Calculated properties

At the PBEsol level, a neutral silicon-on-tin antisite (Si_Sn) (site 1 of 3) in Sn3GeSi2N8 in Pm (28-atom supercell, elemental reference states) shows a defect formation energy of -3.16 eV.
At the PBEsol level, a neutral In vacancy in CuPt-ordered InGaAs2 in R3m (28-atom cell, from the pure elements) (remark: doubtful) shows a defect formation energy of 2.83 eV.
According to PBEsol, a neutral germanium-site vacancy (V_Ge) (site 2 of 2) in ZrHfGe2O8 in C2 (24-atom supercell, elemental reference states) (remark: doubtful: it relaxed to a cell whose proportions differ from the given one's by over 8%) has a defect formation energy of 11.25 eV.
At the AM05 level, neutral interstitial platinum (Pt_i) in NiPtSi2 in Pmc21 (32-atom supercell, elemental reference states) (remark: doubtful: it includes the strain energy of another functional's geometry) shows a defect formation energy of 0.53 eV.
At the PBE level, a neutral bismuth-on-tungsten antisite (Bi_W) in BiAlW in I4mm (27-atom supercell, elemental reference states) shows a defect formation energy of 2.45 eV.
According to r²SCAN+rVV10, a neutral tungsten-on-germanium antisite (W_Ge) in WGe2 in I4/mmm (tungsten-rich, 27 atoms/cell) (remark: doubtful: it includes the strain energy of another functional's geometry) has a defect formation energy of 2.58 eV.
At the PBE+D3(BJ) level, a neutral silicon-site vacancy (V_Si) in HP3-SiS2 (silicon-rich, 30 atoms/cell) (remark: doubtful: it includes the strain energy of another functional's geometry) shows a defect formation energy of 4.41 eV.
According to r²SCAN+D4, a neutral sodium-site vacancy (V_Na) (next to 1 Br and 5 Cl) in Na6Cl5Br in C2/m (36-atom supercell, elemental reference states) (remark: doubtful: it includes the strain energy of another functional's geometry) has a defect formation energy of 5.31 eV.
At the r2SCAN level, a neutral antimony-on-arsenic antisite (Sb_As) (site 6 of 7) in Al8As7Sb in Pm (32-atom supercell, elemental reference states) shows a defect formation energy of 1.02 eV.
According to r2SCAN, a neutral sulfur-site vacancy (V_S) (10-fold site) in TaAgS3 in Cmcm (30-atom supercell, elemental reference states) (remark: doubtful: it includes the strain energy of another functional's geometry) has a defect formation energy of 1.86 eV.
At the PBE level, a neutral cadmium-on-tellurium antisite (Cd_Te) in Cd2SeTe in P3m1 (+1.5% biaxial (0001) strain, 36-atom supercell, elemental reference states) (remark: doubtful) shows a defect formation energy of 2.62 eV.
At the r2SCAN level, a neutral oxygen-site vacancy (V_O) (site 1 of 6) in α-Bi2SeO5 (32-atom supercell, elemental reference states) (remark: doubtful: it includes the strain energy of another functional's geometry) shows a defect formation energy of 2.51 eV.
At the LDA level, a neutral gallium-on-phosphorus antisite (Ga_P) (next to 1 Al and 3 Ga) in GaAl2P3 in P3m1 (24-atom supercell, elemental reference states) (remark: doubtful: it includes the strain energy of another functional's geometry) shows a defect formation energy of 2.29 eV.
According to MACE-MPA-0 (machine-learned potential), a neutral magnesium-site vacancy (V_Mg) (site 7 of 7) in SnHfMg14 in Amm2 (32-atom supercell, elemental reference states) has a defect formation energy of 1.01 eV.
According to PBEsol, a neutral oxygen-site vacancy (V_O) (site 1 of 2) in NbBiNa2O6 in R3 (30-atom supercell, elemental reference states) has a defect formation energy of 0.94 eV.
At the PET-OMAD-S (machine-learned potential) level, a neutral Al-on-Cd antisite in Ti4CdAlC2 in P-6m2 (32-atom cell, from the pure elements) shows a defect formation energy of -0.39 eV.
According to PBE, a neutral silicon-on-tin antisite (Si_Sn) (next to 2 Si and 2 Sn) in Sn3Si5 in P1 (silicon-rich, 32 atoms/cell) (remark: doubtful: it includes the strain energy of another functional's geometry) has a defect formation energy of -0.08 eV.
According to BLYP, a neutral Mg vacancy (10-fold site) in Mg4AlSb in R-3m (24-atom cell, from the pure elements) (remark: doubtful) has a defect formation energy of 0.73 eV.
At the TPSS level, a neutral platinum-site vacancy (V_Pt) in NiAs-type SnPt in P63/mmc (tin-rich, 32 atoms/cell) (remark: doubtful: it includes the strain energy of another functional's geometry) shows a defect formation energy of 0.20 eV.
At the r2SCAN level, the neutral oxygen interstitial (O_i) in ZnPtY2 in P4/mmm (32-atom supercell, elemental reference states) (remark: doubtful: it includes the strain energy of another functional's geometry) shows a defect formation energy of -4.47 eV.
According to PBEsol, a neutral Al vacancy in MoSi2-type AlAu2 in I4/mmm (27-atom cell, Al-rich) (remark: doubtful: it includes the strain energy of another functional's geometry) has a defect formation energy of 1.27 eV.
According to vdW-DF-cx, a neutral tin-site vacancy (V_Sn) in Sn2GeSi5 in Cmm2 (32-atom supercell, elemental reference states) (remark: doubtful: it includes the strain energy of another functional's geometry) has a defect formation energy of 1.90 eV.
At the LDA level, a neutral tin-site vacancy (V_Sn) in SnSi3Ge4 in P-43m (32-atom supercell, elemental reference states) shows a defect formation energy of 2.58 eV.
At the PBE level, a neutral C vacancy (next to 6 Ta) in Ta3WC2 in P3m1 (24-atom cell, from the pure elements) (remark: doubtful: it includes the strain energy of another functional's geometry) shows a defect formation energy of 3.12 eV.